H_i near the SiO$_{2}$/Si$_{0.75}$Ge$_{0.25}$(110) interface, Si$_{0.75}$Ge$_{0.25}$ strained to Si, in Si$_{0.75}$Ge$_{0.25}$, 0.6 Å from interface 2, bonds to 2 Si in charge state +1, to 1 Si in charge state -1 by hybrid DFT (HSE06) (remark: one site in one model; a metastable level; this method missed its lab check; includes rebonding) => vertical charge transition level above the Si$_{0.75}$Ge$_{0.25}$ VBM (charge 0 → -1) 0.90 eV, E$_{rel}$ (q: 0 → -1, after the vertical transition) 0.61 eV, vertical charge transition level above the Si$_{0.75}$Ge$_{0.25}$ VBM (charge -1 → 0) -0.12 eV, E$_{rel}$ (q: -1 → 0, after the vertical transition) 0.42 eV, total mass-weighted displacement, 0/-1 3.0 amu^½ Å